First-principles data

low-density non-crystalline InGaZnO₄ (mass density 5.53 g/cm³), Zn atom (bonded to 4 O; to 5 O without the defect; 3.42 Å from the defect) at an O vacancy holding one H (charge -1; as H on metal; the missing O was bonded to 2 In, 1 Ga and 1 Zn; nearest metals Zn at 1.6 Å, In at 2.0 Å, In at 2.7 Å, Ga at 3.3 Å and Zn at 3.4 Å)
functional: r2SCAN
remark: not checked against measurements; a learned potential made the glass; metals trap two of the electrons, and in HSE06 such forms are almost never as stable as charge +1; includes a lasting rearrangement of the glass; without the cell's charged background, about 0.2 eV higher per unit of positive charge; with the core hole its sign may differ
initial-state Zn 1s binding energy relative to the average for zinc in the defect-free film: -0.09 eV
Zn 1s binding energy shift in the initial-state approximation, relative to the same atom without the defect: 0.37 eV